Computed values

pristine β-Si<sub>3</sub>N<sub>4</sub>(0001), surface Si atom (bonded to 3 N, and to Cl of the adsorbate; 0.3 Å below the adsorbate-free surface's top heavy atom; Si-N 1.60 to 1.77 Å, Si-adsorbate Cl 2.19 Å) beside intact adsorbed Si2Cl6, coverage 0.67 per nm² by r2SCAN on r2SCAN+rVV10 geometries (remark: the surface is metastable, as it has a lower form; partly dissociated, with a bond stretched by over 18%; at best metastable, as a reacted form is lower) => Si Bader charge (ground state) 3.00 e, QTAIM charge of Si in the presence of the core hole, including the hole's charge 2.82 e